First-principles data

formula  symmetry  case  functional  density of states within about 0.4 eV of the Fermi level [states/eV per atom]
Ga3Al3N4P2  P3m1  -4.5% [11-20] uniaxial strain, lateral dimensions fixed  BEEF-vdW  0.079